First-principles data

Within PBEsol on r2SCAN+rVV10 geometries, a polar o-phase (Pca21) HfO$_2$ (100) film with 6 layers of metal ions and vacuum on both sides (polar axis c, 1×2 cell, bare, doped with 1 Ca for Hf and 1 O vacancy per 51 Å² cell, dopants in the middle layers) (remark: not checked against measurements; the doped film is only metastable; includes a rearrangement of a face) is found to have a solution energy per Ca, taking up rock-salt CaO and giving off monoclinic HfO$_2$ of 1.151 eV per Ca and a magnitude of the change in the vacuum-level step ΔE$_{vac}$ due to doping of 0.48 eV.
Within r2SCAN on r2SCAN+rVV10 geometries, a freestanding (0001)-oriented α-Al$_2$O$_3$ (corundum structure, R$\bar{3}$c) film 7 cation layers thick (indexed on a 4.8 × 4.8 × 13.0 Å cell, 2×2 cell, bare, doped with 2 Ca for Al and 1 O vacancy per 78 Å² cell, dopants in the middle layers) (remark: not checked against measurements; includes a lasting rearrangement of the host) is found to have a solution energy (taking up rock-salt CaO and giving off corundum) of 2.258 eV per Ca and a magnitude of the change in the vacuum-level step ΔE$_{vac}$ due to doping of 0.43 eV.